Simulation summary

compound & space group & system & functional & surface energy [J/m²] \\
\hline
CaU2O6 & Immm & (110) surface & r2SCAN & 0.60 \\
SnGeS2 & Pmc21 & (012) surface & r²SCAN+rVV10 & 0.40 \\